First-principles data

tetragonal Al₂ScGe (space group No. 139) was studied in r²SCAN, where its E_form equals -0.44 eV atom⁻¹.